r²SCAN+rVV10 predicts that hexagonal GaN(0001)A on top of orthorhombic SrH2(001) has a W_sep of 1.45 J/m² and a minimum interfacial distance of 1.03 angstrom.
r²SCAN+rVV10 gives Pnma LaFeO3(100) on F-43m ZnS(110) a W_sep of 1.21 J/m², a minimum interfacial distance of 2.01 angstrom and an interface dipole potential of -1.24 eV.
r²SCAN+rVV10 gives C15 LuIr2(110) on top of fcc Au(100), lattice match 4 a W_sep of 3.26 J/m², a minimum interfacial distance of 2.60 angstrom and a contact potential difference Φ(film) − Φ(substrate) of -0.749 eV.
r²SCAN+rVV10 gives L12 ThRh3(110) on top of cubic CsBr(110) (remark: this method failed a lab check: work of separation) a W_sep of 0.875 J/m².
r²SCAN+rVV10 gives tetragonal Pt3Ge(112) on top of fluorite-type NiSi2(110) a W_sep of 3.41 J/m², a minimum interfacial distance of 2.29 angstrom and a contact potential difference Φ(film) − Φ(substrate) of 0.623 eV.
r²SCAN+rVV10 predicts that hexagonal La10Si8O3(10-10) on top of fcc Rh(111) has a W_sep of 3.74 J/m², a minimum interfacial distance of 2.34 angstrom and a contact potential difference Φ(film) − Φ(substrate) of -2.21 eV.
r²SCAN+rVV10 gives orthorhombic GeAsSe(001) on top of tetragonal HfO2(100), lattice match 2 a W_sep of 0.458 J/m², a minimum interfacial distance of 2.96 angstrom and an interface dipole potential of -0.181 eV.
r²SCAN+rVV10 gives cubic GeTe(100) on top of stannite Cu2CdGeTe4(001) a W_sep of 0.517 J/m², a minimum interfacial distance of 2.62 angstrom and an interface dipole potential of -0.00428 eV.
r²SCAN+rVV10 predicts that bcc Li(100) on top of tetragonal PdHg(101), lattice match 3 has a W_sep of 1.71 J/m², a minimum interfacial distance of 2.46 angstrom and a contact potential difference Φ(film) − Φ(substrate) of -1.73 eV.
r²SCAN+rVV10 gives cubic MgAg(110) on top of cubic CdTe(110) (remark: this method failed a lab check: work of separation) a W_sep of 0.958 J/m².
r²SCAN+rVV10 gives P-421m BaS3(101) on C2/c ZrMo2O8(20-1) a W_sep of 0.551 J/m², a minimum interfacial distance of 2.58 angstrom and an interface dipole potential of -0.852 eV.
r²SCAN+rVV10 predicts that tetragonal TiAlN2(001) [rock salt (100)] on top of wolframite InNbO4(110) (remark: this method failed a lab check: work of separation) has a W_sep of 2.21 J/m².
r²SCAN+rVV10 gives F-43m ZnSe(110) on P63/mmc AgCoO2(10-10) a W_sep of 0.789 J/m², a minimum interfacial distance of 1.98 angstrom and an interface dipole potential of 0.00767 eV.
r²SCAN+rVV10 predicts that hexagonal YGa2(11-20) on top of monoclinic Bi2O3(10-1) (remark: this method failed a lab check: work of separation) has a W_sep of 1.31 J/m².
r²SCAN+rVV10 predicts that hexagonal LiPd(10-11) on top of trigonal CaSb2O6(11-20) (remark: this method failed a lab check: work of separation) has a W_sep of 2.43 J/m².
r²SCAN+rVV10 gives tetragonal Li2CN2(100) on top of trigonal Ge2Sb2Te5(0001) a W_sep of 0.245 J/m², a minimum interfacial distance of 3.10 angstrom and an interface dipole potential of -0.305 eV.
r²SCAN+rVV10 gives monoclinic Pt3Si(110) on top of rhombohedral ScCl3(0001) (remark: this method failed a lab check: work of separation) a W_sep of 0.351 J/m².
r²SCAN+rVV10 gives orthorhombic YSi(111) on top of tetragonal Ti5Se4(110) a W_sep of 1.20 J/m², a minimum interfacial distance of 2.68 angstrom and a contact potential difference Φ(film) − Φ(substrate) of 0.0484 eV.
r²SCAN+rVV10 gives orthorhombic KCuO2(010) on top of cubic GeTe(100) a W_sep of 0.201 J/m², a minimum interfacial distance of 3.47 angstrom and an interface dipole potential of -1.03 eV.
r²SCAN+rVV10 predicts that cubic GaSb(110) on top of MoSi2-type OsAl2(101), lattice match 2 has a W_sep of 2.02 J/m², a minimum interfacial distance of 2.45 angstrom and an interface dipole potential of -0.100 eV.
r²SCAN+rVV10 predicts that Pm-3m HoHg(100) on P63mc MoN(10-10) has a W_sep of 3.90 J/m², a minimum interfacial distance of 2.24 angstrom and a contact potential difference Φ(film) − Φ(substrate) of -1.03 eV.
r²SCAN+rVV10 predicts that rhombohedral RbTbSe2(0001) on top of tetragonal CuInSe2(110) has a W_sep of 0.323 J/m², a minimum interfacial distance of 3.34 angstrom and an interface dipole potential of -3.00 eV.
r²SCAN+rVV10 gives Pnma La2TiO5(001) on Fd-3m Ge(110) a W_sep of 1.48 J/m², a minimum interfacial distance of 1.91 angstrom and an interface dipole potential of -1.80 eV.
r²SCAN+rVV10 gives rock-salt ThSe(100) on top of cubic Nb3Ge(100) a W_sep of 1.84 J/m², a minimum interfacial distance of 2.59 angstrom and a contact potential difference Φ(film) − Φ(substrate) of -1.14 eV.